Computed values

In$_{3}$P$_{2}$As [P3m1, #156] by LDA -> volume per atom 25.5 Å^3/atom